Simulation summary

| compound | symmetry | functional | magnetic moment [μ_B/atom] |
|---|---|---|---|
| RbBaP | P63/mmc | r2SCAN+rVV10 | 0.0 |
| rhombohedral MgNiO3 | R-3, #148 | r²SCAN | 0.0 |